{"compound": "polar Pca2₁ phase of ZrO2 with 18.8 cat.% Ti", "system": "zero stress, single Zr26Ti6O64 SQS, homogeneous polarization switching via Pbcm, O ions crossing the cation planes", "method": "r2SCAN", "remark": "not checked against measurements", "barrier height for polarization switching [meV per formula unit]": 108.1, "end-point energy difference of the switching path (final minus initial) at fixed dopant arrangement [meV per formula unit]": 0.4, "spontaneous polarisation along c, taken as half the switched charge [μC cm⁻²]": 78.5}
{"compound": "Al:HfO2 (polar Pca2_1, 12.5% cation substitution, dopants clustered on adjacent sites, compensating vacancies on 3.12% of O sites)", "system": "Hf28Al4O62 cell at zero stress, coherent polarization reversal along the Pbcm pathway, O ions moving across the cation planes", "method": "r²SCAN+rVV10", "remark": "not checked against measurements", "barrier height for polarization switching [meV per formula unit]": 172.0, "end-point energy difference of the switching path (final minus initial) at fixed dopant arrangement [meV per formula unit]": 44.9, "spontaneous polarisation along c, taken as half the switched charge [μC cm⁻²]": 82.8}
{"compound": "ZrO2:(La,Ta) in the polar Pca2₁ phase, on 12.5% and 12.5% of cation sites respectively", "system": "fully relaxed at zero stress, one Zr24La4Ta4O64 special quasirandom structure, uniform switching path that exchanges the polar and spacer layers", "method": "PBEsol", "remark": "not checked against measurements; the polar phase is strongly distorted", "barrier height for polarization switching [meV per formula unit]": 14.3, "end-point energy difference of the switching path (final minus initial) at fixed dopant arrangement [meV per formula unit]": -8.6, "spontaneous polarisation along c, taken as half the switched charge [μC cm⁻²]": 40.2}
{"compound": "polar orthorhombic ZrO2 (space group 29) with cation-site Y at 6.25% and compensating O vacancies on 1.56% of the O sublattice", "system": "(001) film, biaxial strain ε = 0%, one Zr30Y2O63 quasirandom cell, lowest-lying unconstrained +P to −P path found, 32 f.u.", "method": "r2SCAN", "remark": "not checked against measurements", "barrier height for polarization switching [meV per formula unit]": 28.1}
{"compound": "polar orthorhombic (Pca21) ZrO2 with Ca on 3.12% of the cation sites and compensating vacancies on 1.56% of the O sites", "system": "(111) film at 0% biaxial strain, one quasi-random Zr31CaO63 cell, lowest unconstrained path found for polarization reversal in 32 formula units", "method": "HSE06 on r²SCAN+rVV10 geometries", "remark": "not checked against measurements", "barrier height for polarization switching [meV per formula unit]": 27.2}
{"compound": "polar Pca2₁ phase of Hf0.5Zr0.5O2 with 6.25 cat.% Ti", "system": "(111) film, biaxial strain ε = 0%, one Hf15Zr15Ti2O64 quasirandom cell, lowest-lying unconstrained +P to −P path found, 32 f.u.", "method": "LDA", "remark": "not checked against measurements", "barrier height for polarization switching [meV per formula unit]": 47.7}
{"compound": "wurtzite AlN with Mg on 16.7% of the cation sites and Si on 16.7% of the cation sites", "system": "stress-free, one quasi-random Al32Mg8Si8N48 cell, lowest unconstrained path found for polarization reversal in 48 formula units", "method": "PBEsol", "remark": "not checked against measurements", "barrier height for polarization switching [meV per formula unit]": 80.6}
{"compound": "polar orthorhombic (Pca21) HfO2 with Lu on 6.25% of the cation sites and Nb on 6.25% of the cation sites", "system": "stress-free, one quasi-random Hf28Lu2Nb2O64 cell, lowest unconstrained path found for polarization reversal in 32 formula units", "method": "LDA", "remark": "not checked against measurements", "barrier height for polarization switching [meV per formula unit]": 55.9}
{"compound": "polar orthorhombic (Pca21) HfO2 with uncompensated vacancies on 3.12% of the O sites", "system": "stress-free, Hf32O62 cell, uniform polarization reversal through the tetragonal structure", "method": "PBEsol", "remark": "not checked against measurements", "barrier height for polarization switching [meV per formula unit]": 76.1, "end-point energy difference of the switching path (final minus initial) at fixed dopant arrangement [meV per formula unit]": 0.0, "spontaneous polarisation along c, taken as half the switched charge [μC cm⁻²]": 55.8}
{"compound": "polar orthorhombic (Pca21) HfO2 with Ca on 3.12% of the cation sites and compensating vacancies on 1.56% of the O sites", "system": "(111) film at -1% biaxial strain, one quasi-random Hf31CaO63 cell, uniform polarization reversal through the tetragonal structure", "method": "r2SCAN", "remark": "not checked against measurements", "barrier height for polarization switching [meV per formula unit]": 68.5, "end-point energy difference of the switching path (final minus initial) at fixed dopant arrangement [meV per formula unit]": 19.7, "spontaneous polarisation along c, taken as half the switched charge [μC cm⁻²]": 49.7}
{"compound": "Pca21-phase HfO2 doped with 3.12% La and 3.12% Sc (cation-site basis) and containing 1.56% compensating O vacancies (O-site basis)", "system": "zero stress, one Hf30LaScO63 SQS supercell, coherent switching path through the t-phase", "method": "r²SCAN+rVV10", "remark": "not checked against measurements; the tetragonal structure is distorted", "barrier height for polarization switching [meV per formula unit]": 67.5, "end-point energy difference of the switching path (final minus initial) at fixed dopant arrangement [meV per formula unit]": 28.6, "spontaneous polarisation along c, taken as half the switched charge [μC cm⁻²]": 49.4}
{"compound": "polar orthorhombic Hf0.5Zr0.5O2 (space group 29) with cation-site Y at 6.25% and compensating O vacancies on 1.56% of the O sublattice", "system": "film orientation (111), biaxial strain +1%, one Hf15Zr15Y2O63 SQS, switching path: uniform, via Pbcm, oxygen through the cation planes", "method": "r2SCAN", "remark": "not checked against measurements", "barrier height for polarization switching [meV per formula unit]": 164.2, "end-point energy difference of the switching path (final minus initial) at fixed dopant arrangement [meV per formula unit]": 0.5, "spontaneous polarisation along c, taken as half the switched charge [μC cm⁻²]": 69.1}
{"compound": "wurtzite polymorph of ZnO", "system": "(0001) film, -3% biaxial strain, homogeneous polarization switching via the h-BN-like structure", "method": "HSE06 on r²SCAN+rVV10 geometries", "remark": "not checked against measurements", "barrier height for polarization switching [meV per formula unit]": 489.0}
{"compound": "Ga-doped wurtzite Al0.67Sc0.33N with Ga on 16.7% of cation sites", "system": "biaxially strained (+2%) (0001) film, single Al24Sc16Ga8N48 SQS, coherent polarization reversal through the layered hexagonal phase", "method": "HSE06 on r²SCAN+rVV10 geometries", "remark": "not checked against measurements", "barrier height for polarization switching [meV per formula unit]": 155.4}
{"compound": "polar orthorhombic (Pca21) HfO2", "system": "(101) film at -2% biaxial strain, uniform polarization reversal with the polar and spacer layers swapping roles", "method": "LDA", "remark": "not checked against measurements", "barrier height for polarization switching [meV per formula unit]": 65.4, "spontaneous polarisation along c, taken as half the switched charge [μC cm⁻²]": 60.9}
{"compound": "polar orthorhombic HfO2 (space group 29) with cation-site Ba at 3.12% and compensating O vacancies on 1.56% of the O sublattice", "system": "(111) film, biaxial strain ε = -2%, one Hf31BaO63 quasirandom cell, lowest-lying unconstrained +P to −P path found, 32 f.u.", "method": "LDA", "remark": "not checked against measurements", "barrier height for polarization switching [meV per formula unit]": 29.3}
{"compound": "polar orthorhombic HfO2 doped with 6.25% Sc (cation-site basis) with both compensating (1.56%) and uncompensated (3.12%) vacancies on the O sites", "system": "zero stress, one Hf30Sc2O61 SQS supercell, coherent switching path through the t-phase", "method": "HSE06 on r²SCAN+rVV10 geometries", "remark": "not checked against measurements", "barrier height for polarization switching [meV per formula unit]": 60.4}
{"compound": "ZrO2:La (Pca2₁, La on 12.5% of cation sites, 3.12% of O sites vacant for charge balance), dopants filling adjacent (010) cation planes in turn", "system": "Zr28La4O62 cell at zero stress, coherent polarization reversal along the Pbcm pathway, O ions moving across the cation planes", "method": "r²SCAN+rVV10", "remark": "not checked against measurements; includes an atom's hop to another site", "barrier height for polarization switching [meV per formula unit]": 114.5, "end-point energy difference of the switching path (final minus initial) at fixed dopant arrangement [meV per formula unit]": 15.0, "spontaneous polarisation along c, taken as half the switched charge [μC cm⁻²]": 65.2}
{"compound": "Yb-doped wurtzite GaN with Yb on 16.7% of cation sites", "system": "0 GPa, one Ga40Yb8N48 quasirandom supercell, lowest of the unconstrained ferroelectric switching paths found, 48 formula units", "method": "PBEsol", "remark": "not checked against measurements", "barrier height for polarization switching [meV per formula unit]": 91.4}
{"compound": "AlN (wurtzite), Zn content 8.33% and Zr content 8.33% of cation sites", "system": "cell relaxed to zero stress, single Al40Zn4Zr4N48 SQS, all units switched together via the layered hexagonal phase", "method": "LDA", "remark": "not checked against measurements", "barrier height for polarization switching [meV per formula unit]": 155.0, "end-point energy difference of the switching path (final minus initial) at fixed dopant arrangement [meV per formula unit]": 0.1, "spontaneous polarisation along c, taken as half the switched charge [μC cm⁻²]": 125.6}
{"compound": "polar orthorhombic (Pca21) ZrO2 with Ba on 3.12% of the cation sites and compensating vacancies on 1.56% of the O sites", "system": "(001) film at -1% biaxial strain, one quasi-random Zr31BaO63 cell, uniform polarization reversal with oxygen crossing the cation planes, through Pbcm", "method": "PBEsol", "remark": "not checked against measurements", "barrier height for polarization switching [meV per formula unit]": 125.8, "end-point energy difference of the switching path (final minus initial) at fixed dopant arrangement [meV per formula unit]": -0.1, "spontaneous polarisation along c, taken as half the switched charge [μC cm⁻²]": 62.4}
{"compound": "polar orthorhombic Hf0.5Zr0.5O2 (space group 29) with cation-site Ni at 9.38% and compensating O vacancies on 4.69% of the O sublattice", "system": "0 GPa, one Zr15Hf14Ni3O61 quasirandom supercell, lowest of the unconstrained ferroelectric switching paths found, 32 formula units", "method": "r2SCAN", "remark": "not checked against measurements", "barrier height for polarization switching [meV per formula unit]": 49.0}
{"compound": "Ge-doped ZrO2 in the polar Pca2₁ phase, 12.5% of cation sites, with the dopants aggregated on neighbouring sites", "system": "zero stress, Zr28Ge4O64 supercell, homogeneous switching with the polar and spacer layers exchanging roles", "method": "LDA", "remark": "not checked against measurements", "barrier height for polarization switching [meV per formula unit]": 13.5, "end-point energy difference of the switching path (final minus initial) at fixed dopant arrangement [meV per formula unit]": 6.3, "spontaneous polarisation along c, taken as half the switched charge [μC cm⁻²]": 39.9}
{"compound": "polar orthorhombic (Pca21) ZrO2 with In on 6.25% of the cation sites and Nb on 6.25% of the cation sites", "system": "stress-free, one quasi-random Zr28In2Nb2O64 cell, uniform polarization reversal with oxygen crossing the cation planes, through Pbcm", "method": "r²SCAN+rVV10", "remark": "not checked against measurements", "barrier height for polarization switching [meV per formula unit]": 122.9, "end-point energy difference of the switching path (final minus initial) at fixed dopant arrangement [meV per formula unit]": 1.1, "spontaneous polarisation along c, taken as half the switched charge [μC cm⁻²]": 66.8}